Simulation summary

| compound | space group | functional | shear modulus [GPa] | Young modulus [GPa] |
|---|---|---|---|---|
| nickel palladium germanide (NiPdGe) | P-62m | r2SCAN | 52 | 142 |